cerium-alloyed rutile TiO2 containing 4 Ce in place of Ti per 8 formula units, one special quasirandom structure, relaxed to zero stress, P1, a ≤ b in the ideal rutile setting by GGA-PBEsol (remark: not checked against measurements; the rutile cell is partly reconstructed; undoped rutile TiO2 comes out much too soft; includes local shifts around the defects) -> average polar displacement of Ti along a 0.107 Å, mean polar off-centring of titanium along the b axis 0.106 Å, mean polar displacement Δ_Ti along c 0.183 Å